Calculated properties

[r2SCAN] Ce₂TaNbN₆ (P2₁/c, #14): conduction-band effective mass = 0.51 m₀
[r2SCAN] BaCuIrO6 (C2): conduction-band effective mass = 7.10 m₀
[r2SCAN] Cs2NaInH6 (Fm-3m): conduction-band effective mass = 0.37 m₀
[r2SCAN+rVV10] Nb₃SCl₇ (P3m1, #156): conduction-band effective mass = 3.50 m₀
[r2SCAN] Na₂SrSnS₄ (R3c, #161): conduction-band effective mass = 0.46 m₀
[r2SCAN+rVV10] C14H8S2 (P21/c): conduction-band effective mass = 2.80 m₀
[r2SCAN] CaBi₂O(PO₄)₂ (Pnma, #62): conduction-band effective mass = 1.70 m₀
[r2SCAN] SrHfSi3O9 (P-6c2): conduction-band effective mass = 0.54 m₀
[r2SCAN] NaTlRaO3 (C2/c): conduction-band effective mass = 0.33 m₀
[r2SCAN+rVV10] Ba₈AsP₃Br₄ (R-3m, #166): conduction-band effective mass = 0.47 m₀
[r2SCAN] perovskite YRuO₃: conduction-band effective mass = 2.90 m₀
[r2SCAN] Cs₂AgPtO₄ (Amm2, #38): conduction-band effective mass = 15.00 m₀
[r2SCAN] barium hexafluoroiridate(IV) (R-3, #148): conduction-band effective mass = 9.00 m₀
[r2SCAN+rVV10] Cs₂RbMgI₅ (Immm, #71): conduction-band effective mass = 0.41 m₀
[r2SCAN] Na₂MgZrSe₄ (P2/m, #10): conduction-band effective mass = 0.59 m₀
[r2SCAN+rVV10] Rb₃NdY₂S₆ (C2/m, #12): conduction-band effective mass = 0.56 m₀